DFT results

Calculations on interstitial O near the interface of amorphous ZrO2 on amorphous Al2O3 (5.3 Å into the amorphous ZrO2 from interface 1, bonded to 3 Zr at charge +2, bonded to 3 Zr at charge -2) with r²SCAN (remark: one site in one model; a metastable level in HSE06; the glass itself may hold the carrier; not converged with the cell's size; its depth differs with its charge; the same calculation in HSE06 missed its lab check) yield a defect level (-1/-2) above E_V of a-ZrO2 of 0.88 eV.